At the TASK level, Bi4P2Se3 in P-3m1, no. 164 shows a directional harmonic mean hole mass ⟨1/mh*⟩⁻¹ of 0.285 m_e.
According to DFT (PBEsol), BaSrTiSeS3 in P2_1, no. 4 (remark: doubtful) has a directional harmonic mean hole mass ⟨1/mh*⟩⁻¹ of 0.943 m_e.